First-principles data

gas-phase reaction Hf(CH3)2Cp2 + HOSiH2OSiH2OH → Hf(OSiH2OSiH2OH)(CH3)2Cp + CpH, path: direct proton transfer from the second OH; second reactant: a molecular model of a pair of neighbouring silanols; surface modeled: silica; transition-state theory with Eckart tunneling on PBE0-D3(BJ)//ωB97X-D3(BJ) (remark: not checked against measurements; part of the path wasn't followed, so the barrier may be higher); log10 of the rate constant in cm³ molecule⁻¹ s⁻¹ (100 °C, high-pressure limit) -23.0; log10 of the rate constant in cm³ molecule⁻¹ s⁻¹ (200 °C, high-pressure limit) -21.9; log10 of the rate constant in cm³ molecule⁻¹ s⁻¹ (300 °C, high-pressure limit) -21.2; log10 of the rate constant in cm³ molecule⁻¹ s⁻¹ (400 °C, high-pressure limit) -20.6
gas-phase reaction HfCl4 + Si(OH)3(Si(OH)3) → Hf(Si(OH)3)Cl3 + SiCl(OH)3, second reactant: a molecular model of an oxygen vacancy, which is an Si-Si bond; surface modeled: silica; transition-state theory with Eckart tunneling on PBE0-D3(BJ)//ωB97X-D3(BJ) (remark: not checked against measurements; the pair has a much lower bound form, so the molecule may stay on the site instead; another of the model's groups binds in the highest saddle, which may lie too low; a lower saddle may exist; the pair may be trapped as a complex); log10 of the rate constant in cm³ molecule⁻¹ s⁻¹ (100 °C, high-pressure limit) -24.6; log10 of the rate constant in cm³ molecule⁻¹ s⁻¹ (200 °C, high-pressure limit) -22.8; log10 of the rate constant in cm³ molecule⁻¹ s⁻¹ (300 °C, high-pressure limit) -21.6; log10 of the rate constant in cm³ molecule⁻¹ s⁻¹ (400 °C, high-pressure limit) -20.7
protonolysis reaction SiHCl(OCH3)2(g) + CH3OH(g) → SiH(OCH3)3(g) + HCl(g); transition-state theory with Eckart tunneling on CCSD(T)//ωB97X-D3(BJ) (remark: the same calculation in ωB97M-V missed its lab check on rates); log10 of the rate constant in cm³ molecule⁻¹ s⁻¹ (100 °C, high-pressure limit) -22.9; log10 of the rate constant in cm³ molecule⁻¹ s⁻¹ (200 °C, high-pressure limit) -21.2; log10 of the rate constant in cm³ molecule⁻¹ s⁻¹ (300 °C, high-pressure limit) -20.1; log10 of the rate constant in cm³ molecule⁻¹ s⁻¹ (400 °C, high-pressure limit) -19.3
gas-phase protolysis Ru(C2H5)Cp(CO)2 + CH3SH → Ru(CH3S)Cp(CO)2 + C2H6; transition-state theory with Eckart tunneling on PW6B95-D3(BJ)//ωB97X-D3(BJ) (remark: the same calculation in ωB97M-V missed its lab check on rates); log10 of the rate constant in cm³ molecule⁻¹ s⁻¹ (100 °C, high-pressure limit) -40.2; log10 of the rate constant in cm³ molecule⁻¹ s⁻¹ (200 °C, high-pressure limit) -34.8; log10 of the rate constant in cm³ molecule⁻¹ s⁻¹ (300 °C, high-pressure limit) -31.3; log10 of the rate constant in cm³ molecule⁻¹ s⁻¹ (400 °C, high-pressure limit) -28.8
the gas-phase ligand exchange MoH3Cl2 + SiH4 → MoH4Cl + SiH3Cl; transition-state theory with Eckart tunneling on CCSD(T)//ωB97X-D3(BJ) (remark: not checked against measurements; a lower saddle may exist; its basis overbinds saddles with such heavy atoms, so the barrier is probably too low); log10 of the rate constant in cm³ molecule⁻¹ s⁻¹ (100 °C, high-pressure limit) -21.9; log10 of the rate constant in cm³ molecule⁻¹ s⁻¹ (200 °C, high-pressure limit) -20.1; log10 of the rate constant in cm³ molecule⁻¹ s⁻¹ (300 °C, high-pressure limit) -18.8; log10 of the rate constant in cm³ molecule⁻¹ s⁻¹ (400 °C, high-pressure limit) -17.9
protonolysis reaction ReF6(g) + N2H4(g) → Re(NH2NH)F5(g) + HF(g); transition-state theory with Eckart tunneling on PBE0-D3(BJ)//ωB97X-D3(BJ) (remark: the same calculation in ωB97M-V missed its lab check on rates; strong spin-orbit coupling is left out); log10 of the rate constant in cm³ molecule⁻¹ s⁻¹ (100 °C, high-pressure limit) -16.6; log10 of the rate constant in cm³ molecule⁻¹ s⁻¹ (200 °C, high-pressure limit) -16.3; log10 of the rate constant in cm³ molecule⁻¹ s⁻¹ (300 °C, high-pressure limit) -16.1; log10 of the rate constant in cm³ molecule⁻¹ s⁻¹ (400 °C, high-pressure limit) -15.9
gas-phase abstraction W((CH3)3CN)2(N(CH3)2)2 + OH → W(CH3C(CH2)(CH3)N)((CH3)3CN)(N(CH3)2)2 + H2O; transition-state theory with Eckart tunneling on PBE0-D3(BJ)//ωB97X-D3(BJ) (remark: not checked against measurements; overstated, as the saddle lies below the reactants); log10 of the rate constant in cm³ molecule⁻¹ s⁻¹ (100 °C, high-pressure limit) -10.3; log10 of the rate constant in cm³ molecule⁻¹ s⁻¹ (200 °C, high-pressure limit) -10.9; log10 of the rate constant in cm³ molecule⁻¹ s⁻¹ (300 °C, high-pressure limit) -11.3; log10 of the rate constant in cm³ molecule⁻¹ s⁻¹ (400 °C, high-pressure limit) -11.6
gas-phase protolysis B(CH3)3 + CH3C(O)OH → B(CH3)2(OC(CH3)(O)) + CH4; transition-state theory with Eckart tunneling on PBE0-D3(BJ)//ωB97X-D3(BJ) (remark: the same calculation in ωB97M-V missed its lab check on rates); log10 of the rate constant in cm³ molecule⁻¹ s⁻¹ (100 °C, high-pressure limit) -18.4; log10 of the rate constant in cm³ molecule⁻¹ s⁻¹ (200 °C, high-pressure limit) -17.8; log10 of the rate constant in cm³ molecule⁻¹ s⁻¹ (300 °C, high-pressure limit) -17.4; log10 of the rate constant in cm³ molecule⁻¹ s⁻¹ (400 °C, high-pressure limit) -17.0
gas-phase VOCl3 + (CH3)3CNH2 ⟶ VO((CH3)3CNH)Cl2 + HCl; transition-state theory with Eckart tunneling on PW6B95-D3(BJ)//ωB97X-D3(BJ) (remark: the same calculation in ωB97M-V missed its lab check on rates); log10 of the rate constant in cm³ molecule⁻¹ s⁻¹ (100 °C, high-pressure limit) -21.4; log10 of the rate constant in cm³ molecule⁻¹ s⁻¹ (200 °C, high-pressure limit) -20.1; log10 of the rate constant in cm³ molecule⁻¹ s⁻¹ (300 °C, high-pressure limit) -19.3; log10 of the rate constant in cm³ molecule⁻¹ s⁻¹ (400 °C, high-pressure limit) -18.6
abstraction Ga(C2H5)3(g) + CF3(g) → Ga(C2H4)(C2H5)2(g) + CHF3(g); transition-state theory with Eckart tunneling on PW6B95-D3(BJ)//ωB97X-D3(BJ); log10 of the rate constant in cm³ molecule⁻¹ s⁻¹ (100 °C, high-pressure limit) -16.7; log10 of the rate constant in cm³ molecule⁻¹ s⁻¹ (200 °C, high-pressure limit) -16.3; log10 of the rate constant in cm³ molecule⁻¹ s⁻¹ (300 °C, high-pressure limit) -16.0; log10 of the rate constant in cm³ molecule⁻¹ s⁻¹ (400 °C, high-pressure limit) -15.7
gas-phase reaction Hf(N(CH3)2)3Cp + cyclo[NHSiH2NHSiH2] → Hf(NHSiH2NHSiH2(cyclo[CHCHCHCHCH]))(N(CH3)2)3, second reactant: a molecular model of a silazane ring of two Si; surface modeled: silicon nitride; transition-state theory with Eckart tunneling on r²SCAN-D4//ωB97X-D3(BJ) (remark: not checked against measurements; another of the model's groups binds in the highest saddle, which may lie too low; a structure keeps a stray imaginary mode; part of the path wasn't followed, so the barrier may be higher); log10 of the rate constant in cm³ molecule⁻¹ s⁻¹ (100 °C, high-pressure limit) -24.7; log10 of the rate constant in cm³ molecule⁻¹ s⁻¹ (200 °C, high-pressure limit) -23.0; log10 of the rate constant in cm³ molecule⁻¹ s⁻¹ (300 °C, high-pressure limit) -21.8; log10 of the rate constant in cm³ molecule⁻¹ s⁻¹ (400 °C, high-pressure limit) -21.0
gas-phase abstraction Co(tmeda)Cl2 + NH2 → Co(CH3N(CH3)CH2CHN(CH3)CH3)Cl2 + NH3, tmeda: tetramethylethylenediamine; transition-state theory with Eckart tunneling on ωB97M-V//ωB97X-D3(BJ) (remark: not checked against measurements; spin-contaminated); log10 of the rate constant in cm³ molecule⁻¹ s⁻¹ (100 °C, high-pressure limit) -14.6; log10 of the rate constant in cm³ molecule⁻¹ s⁻¹ (200 °C, high-pressure limit) -14.4; log10 of the rate constant in cm³ molecule⁻¹ s⁻¹ (300 °C, high-pressure limit) -14.2; log10 of the rate constant in cm³ molecule⁻¹ s⁻¹ (400 °C, high-pressure limit) -14.1
gas-phase oxygen transfer MoCp(CO)(NO) + N2O → MoOCp(CO)(NO) + N2; transition-state theory with Eckart tunneling on ωB97M-V//ωB97X-D3(BJ) (ωB97X-V for some structures) (remark: this method missed its lab check on rates; overstated, as the saddle lies below the reactants; a far lower saddle may exist); log10 of the rate constant in cm³ molecule⁻¹ s⁻¹ (100 °C, high-pressure limit) -14.3; log10 of the rate constant in cm³ molecule⁻¹ s⁻¹ (200 °C, high-pressure limit) -14.3; log10 of the rate constant in cm³ molecule⁻¹ s⁻¹ (300 °C, high-pressure limit) -14.2; log10 of the rate constant in cm³ molecule⁻¹ s⁻¹ (400 °C, high-pressure limit) -14.1
protonolysis reaction SiBr2Cl2(g) + HCl(g) → SiBrCl3(g) + HBr(g); transition-state theory with Eckart tunneling on CCSD(T)//ωB97X-D3(BJ) (remark: the same calculation in ωB97M-V missed its lab check on rates; its basis overbinds saddles with such heavy atoms, so the barrier is probably too low); log10 of the rate constant in cm³ molecule⁻¹ s⁻¹ (100 °C, high-pressure limit) -37.8; log10 of the rate constant in cm³ molecule⁻¹ s⁻¹ (200 °C, high-pressure limit) -32.5; log10 of the rate constant in cm³ molecule⁻¹ s⁻¹ (300 °C, high-pressure limit) -29.1; log10 of the rate constant in cm³ molecule⁻¹ s⁻¹ (400 °C, high-pressure limit) -26.7
the gas-phase ligand exchange BBr2CH2CH3 + Zn(C2H5)2 → BBr(CH2CH3)2 + Zn(C2H5)Br; transition-state theory with Eckart tunneling on r²SCAN-D4//ωB97X-D3(BJ) (remark: not checked against measurements; overstated, as the saddle lies below the reactants); log10 of the rate constant in cm³ molecule⁻¹ s⁻¹ (100 °C, high-pressure limit) -16.1; log10 of the rate constant in cm³ molecule⁻¹ s⁻¹ (200 °C, high-pressure limit) -16.2; log10 of the rate constant in cm³ molecule⁻¹ s⁻¹ (300 °C, high-pressure limit) -16.2; log10 of the rate constant in cm³ molecule⁻¹ s⁻¹ (400 °C, high-pressure limit) -16.2
the gas-phase protolysis W(CH3O)F5 + CH3OH → W(CH3O)2F4 + HF; transition-state theory with Eckart tunneling on PW6B95-D3(BJ)//ωB97X-D3(BJ) (remark: the same calculation in ωB97M-V missed its lab check on rates); log10 of the rate constant in cm³ molecule⁻¹ s⁻¹ (100 °C, high-pressure limit) -23.3; log10 of the rate constant in cm³ molecule⁻¹ s⁻¹ (200 °C, high-pressure limit) -21.6; log10 of the rate constant in cm³ molecule⁻¹ s⁻¹ (300 °C, high-pressure limit) -20.5; log10 of the rate constant in cm³ molecule⁻¹ s⁻¹ (400 °C, high-pressure limit) -19.7
the gas-phase ligand exchange NbH3Cp2 + SiH2Cl2 → NbH2Cp2Cl + SiH3Cl; transition-state theory with Eckart tunneling on PW6B95-D3(BJ)//ωB97X-D3(BJ) (remark: not checked against measurements; part of the path wasn't followed, so the barrier may be higher); log10 of the rate constant in cm³ molecule⁻¹ s⁻¹ (100 °C, high-pressure limit) -25.3; log10 of the rate constant in cm³ molecule⁻¹ s⁻¹ (200 °C, high-pressure limit) -23.1; log10 of the rate constant in cm³ molecule⁻¹ s⁻¹ (300 °C, high-pressure limit) -21.6; log10 of the rate constant in cm³ molecule⁻¹ s⁻¹ (400 °C, high-pressure limit) -20.6
insertion W(CH3)6(g) + SiF2(g) → W(SiF2CH3)(CH3)5(g); transition-state theory with Eckart tunneling on r²SCAN-D4//ωB97X-D3(BJ) (ωB97X-V for some structures) (remark: the same calculation in ωB97M-V missed its lab check on rates; overstated, as the saddle lies below the reactants; may be far slower at low pressure); log10 of the rate constant in cm³ molecule⁻¹ s⁻¹ (100 °C, high-pressure limit) -14.8; log10 of the rate constant in cm³ molecule⁻¹ s⁻¹ (200 °C, high-pressure limit) -14.8; log10 of the rate constant in cm³ molecule⁻¹ s⁻¹ (300 °C, high-pressure limit) -14.8; log10 of the rate constant in cm³ molecule⁻¹ s⁻¹ (400 °C, high-pressure limit) -14.8
the gas-phase reaction HfCp2Cl2 + cyclo[OSiH2OSiH2] → Hf(OSiH2OSiH2(cyclo[CHCHCHCHCH]))CpCl2, second reactant: a molecular model of a siloxane ring of two Si; surface modeled: silica; transition-state theory with Eckart tunneling on PBE0-D3(BJ)//ωB97X-D3(BJ) (remark: not checked against measurements); log10 of the rate constant in cm³ molecule⁻¹ s⁻¹ (100 °C, high-pressure limit) -22.9; log10 of the rate constant in cm³ molecule⁻¹ s⁻¹ (200 °C, high-pressure limit) -21.3; log10 of the rate constant in cm³ molecule⁻¹ s⁻¹ (300 °C, high-pressure limit) -20.2; log10 of the rate constant in cm³ molecule⁻¹ s⁻¹ (400 °C, high-pressure limit) -19.4